Compound & Symmetry & Case & Functional & Result \\
\hline
Cd5Tl2Te3F6 & I-4m2, no. 119 & - & r²SCAN+rVV10 & formation energy -1.6 eV atom⁻¹ \\
hafnium nickel aluminum antimonide Hf6NiAlSb & P-6, no. 174 & partner: Mg(0001) & r²SCAN+rVV10 & work of adhesion to Mg(0001) (r2SCAN+rVV10) 2.33 J/m^2; r2SCAN+rVV10 wetting ratio with Mg(0001) 1.65 \\
AlxGa1−xAs (x = 0.0625)/AlxGa1−xAs (x = 0.5) interface on GaAs(001) & - & - & HSE06 + spin-orbit coupling & conduction band offset (second layer relative to the first layer) 0.330 eV; valence band offset (first layer relative to the second layer) 0.253 eV; calculated bandgap of the first layer 1.37 eV; calculated bandgap of the second layer 1.96 eV \\
SnS2(0001) deposited on PbCl2(100) & - & - & r²SCAN+rVV10 & ideal work of separation (W_sep) 0.154 J/m^2; shortest nearest-neighbor distance across the interface 3.31 Å; interfacial dipole energy 0.0849 eV \\